Simulation summary

Calculations on B substituting for C (next to 1 Nb and 5 Ti) in Ti3Nb2C4 [C2/m] (1 in 12) with hybrid DFT (HSE06) yield a DOS within ~0.4 eV of EF of 0.266 states/eV per atom. With SevenNet-l3i5 (machine-learned potential), we obtain for YPt2Ge2 [P4/nmm] (remark: doubtful: it relaxed to a cell whose proportions differ from the given one's by over 8%) an atomic volume of 18.8 Å³/atom. With DFT (PBEsol), we obtain for Li8TeSe3O16 [P2] a volumetric mass density of 3.988 g cm⁻³, a mean NN distance of 1.842 Å, a cell parameter a of 5.917 Å, a b-axis lattice constant of 5.930 Å, a length of lattice vector c of 8.023 Å and a cell angle beta (conventional cell) of 90.59 deg. Calculations on neutral Y on the Cu site (Y_{Cu}) in CaYCu2Ge2 [P-3m1] (periodic cell with 24 atoms) with vdW-DF-C09 yield a DOS within ~0.4 eV of EF of 0.404 states/eV per atom. With SevenNet-l3i5 (machine-learned potential), we obtain for Li18Th9As16Se2 [C2/m] (pair arrangement: intermediate) a defect–defect interaction energy (negative if attractive) of 0.136 eV. Calculations on a neutral Ag self-interstitial (Ag_{i}) in Ag6Sn5 [C2/c] (Sn-rich limit, 44-atom supercell) with DFT (r2SCAN) yield a formation energy of -0.17 eV. Calculations on HfAuAg (100) [P4/nmm] (8.6 Å thick layer) with HISS+SOC yield a workfunction of 3.66 eV. Calculations on Hf3Zr2CN4 [R3m] with DFT (r2SCAN) yield a DOS within ~0.4 eV of EF of 0.276 states/eV per atom.